Within SOGGA, ZnMnP (zinc manganese phosphide) (P4/nmm) is found to have a formation energy per atom of -0.38 eV atom⁻¹. Within MACE-MPA-0 (machine-learned potential), SrIr2B2 (strontium iridium boride) (Fddd) is found to have a formation energy per atom of -0.62 eV atom⁻¹. Sr4As2BrI (R-3m) was studied in DFT (r2SCAN), where its formation energy per atom equals -1.83 eV atom⁻¹. Within DFT (LDA), CsCu3SSe (P3m1) is found to have a formation energy per atom of -0.46 eV atom⁻¹. Within DFT (LDA), NiAg4 intermetallic (I4/m) (remark: doubtful: it includes the strain energy of another functional's geometry) is found to have a formation energy per atom of 0.16 eV atom⁻¹. Within DFT (LDA), Bi4O4TeS (Cmmm) is found to have a formation energy per atom of -1.19 eV atom⁻¹. Within SCAN+rVV10, CdZn2S2Se (Imm2) is found to have a formation energy per atom of -0.83 eV atom⁻¹. Within AM05, Rb2HgGeSe4 (I-42m) is found to have a formation energy per atom of -0.80 eV atom⁻¹. Within DFT (PBEsol), Ca5Se4Te (I4/m) is found to have a formation energy per atom of -1.95 eV atom⁻¹. YSc2Pd3 intermetallic (P4/mmm) was studied in DFT (LDA), where its formation energy per atom equals -0.93 eV atom⁻¹. Within N12, IrPtAl2 (Cmmm) is found to have a formation energy per atom of -0.93 eV atom⁻¹. LiAuO2 (lithium gold oxide) (Cmcm) was studied in RPA@r²SCAN, where its formation energy per atom equals -0.76 eV atom⁻¹. Within hybrid DFT (HSE06), Ca5Sb2OTe (P4/mmm) is found to have a formation energy per atom of -1.75 eV atom⁻¹. barium carbonate (BaCO3) (C2/m) was studied in hybrid DFT (HSE06), where its formation energy per atom equals -2.35 eV atom⁻¹. In experiments on BaCO3 (Pnma), the formation enthalpy is -290.8 kcal/mol (291 K, precipitated). Sr2Pt2Cd intermetallic (Immm) was studied in DFT (r2SCAN), where its formation energy per atom equals -0.81 eV atom⁻¹. Within PBEsol+D3(BJ), CuAuSn intermetallic (R-3m) (remark: doubtful: it includes the strain energy of another functional's geometry) is found to have a formation energy per atom of -0.02 eV atom⁻¹. Within hybrid DFT (HSE06), Ta6MoW3 intermetallic (Amm2) is found to have a formation energy per atom of -0.11 eV atom⁻¹. Within DFT (r2SCAN), Ta3W4Nb (Pmm2) is found to have a formation energy per atom of 0.08 eV atom⁻¹. Fr2In2I3Br (Pm) was studied in DFT (PBEsol), where its formation energy per atom equals -1.09 eV atom⁻¹. Ti3Au intermetallic (Cmcm) was studied in hybrid DFT (HSE06), where its formation energy per atom equals -0.24 eV atom⁻¹. Within revTPSS, In3AlP3Bi (R3m) (remark: doubtful: it includes the strain energy of another functional's geometry) is found to have a formation energy per atom of -0.08 eV atom⁻¹. Rh3Ni intermetallic (P-6m2) was studied in DFT (PBEsol) (remark: not the ground state; doubtful), where its formation energy per atom equals 0.08 eV atom⁻¹. Within DFT (r2SCAN), K3RbMgAs2 (potassium rubidium magnesium arsenide) (R3m) is found to have a formation energy per atom of -0.54 eV atom⁻¹. Within LAK, Y3MoO6 (yttrium molybdenum oxide) (R-3) (remark: doubtful: it includes the strain energy of another functional's geometry) is found to have a formation energy per atom of -3.45 eV atom⁻¹. TiMnTe4 (titanium manganese telluride) (P-3m1) was studied in rVV10, where its formation energy per atom equals -0.41 eV atom⁻¹. Within DFT (LDA), InGa2As2Sb (Cm) is found to have a formation energy per atom of -0.18 eV atom⁻¹. ScNi4In intermetallic (Cmmm) was studied in BEEF-vdW, where its formation energy per atom equals -0.24 eV atom⁻¹. MgHg4Se2Te3 (R3m) was studied in MS2 (remark: doubtful: it includes the strain energy of another functional's geometry), where its formation energy per atom equals -0.31 eV atom⁻¹. PbTiO3 (P21/m) was studied in DFT (PBEsol), where its formation energy per atom equals -2.36 eV atom⁻¹. Experimentally, PbTiO3 (macedonite, P4mm) has a formation enthalpy of -1198.7 kJ/mol (298.15 K). Within DFT (r2SCAN), NaICl (P1) is found to have a formation energy per atom of -1.28 eV atom⁻¹. Within DFT (PBEsol), La2LuNi2 intermetallic (Cmmm) is found to have a formation energy per atom of -0.23 eV atom⁻¹. Mg2SSe (I-42d) was studied in r²SCAN+D3(BJ)-ATM (remark: doubtful: it includes the strain energy of another functional's geometry), where its formation energy per atom equals -1.58 eV atom⁻¹.